Computed values

the reaction SiBr3N(CH3)2* → SiBr2N(CH3)2* + Br* on Si-terminated hexagonal MoSi2(10-11) by RPBE//rev-vdW-DF2 (remark: not checked against measurements; the surface itself rearranges) → reaction energy (each species adsorbed separately) -0.60 eV
clean (110) facet of W, reaction AlMe2(OiPr) → AlMe(OiPr)* + Me* (AlMe2(OiPr) = isopropoxodimethylaluminium) at a full inhibitor layer of butanethiol (bound by BuSH → C4H9* + S* + ½ H2; 2.7 per nm²), cell footprint 1.48 nm² by r2SCAN+rVV10 (remark: not checked against measurements; the inhibitors move aside, over an unknown barrier) → reaction energy (from the separated reactants to the adsorbed products) -0.91 eV
splitting of adsorbed Al(N(CH3)2)Cl2 into surface-bound Al(N(CH3)2)Cl and one chlorine adatom on the Al/Sc-terminated (111) face of Al3Sc by rev-vdW-DF2 (remark: this method puts whole depositions too far uphill) → reaction energy (each species adsorbed separately) -0.05 eV
otherwise adsorbate-free Si(001)-(2×1), reaction GeH3* → GeH2* + H* (decomposition of an adsorbed fragment; the group's H moves to a surface Si atom that is three or more bonds from its site, and its Ge atom bonds to a surface Si atom that is two bonds from its site) at the two atoms of one dimer (Si-GeH3 and Ge-H), cell cross-section 2.36 nm² parallel to the surface by rev-vdW-DF2//r2SCAN+rVV10 (remark: not checked against measurements; a bare dimer is flat rather than buckled in some state) → reaction energy (to the product, at the best site found) -0.93 eV
amorphous HfO2 with 6.7 OH per nm², reaction HfCl4 → HfCl3* + Cl* at a full inhibitor layer of butanethiol (bound by BuSH + OH* → C4H9S* + H2O; 3.3 per nm²), 1.19 nm² cell by ωB97M-V//r2SCAN+rVV10 (remark: not checked against measurements; one patch of a glass that a learned potential made) → reaction energy (from the separated reactants to the adsorbed products) -1.09 eV
CH3NCH2* dissociation to CH3NCH* + H* on the CoSi(100) surface exposing both Co and Si by r2SCAN+rVV10//rev-vdW-DF2 (remark: not checked against measurements; the slab's lower magnetic state isn't used) → reaction energy (each species adsorbed separately) 0.37 eV
ring cleavage of cyclo[SiSiSi]* to give SiSiSi* on the (0001) facet of Ru by RPBE//rev-vdW-DF2 (remark: not checked against measurements; an adsorbate's atoms are at most weakly bonded to each other) → reaction energy (each species adsorbed separately) 0.28 eV
Mo(NH)I4* rearrangement to Mo(HI)NI3* over Mo/N-terminated β-Mo2N(001) by r2SCAN+rVV10//rev-vdW-DF2 (remark: this method puts whole depositions too far uphill; a pose with a barely broken bond is lower; close to its periodic image, so may depend on the cell's size; a bond is so stretched that an adsorbate may be little more than its pieces) → reaction energy (each species adsorbed separately) 1.92 eV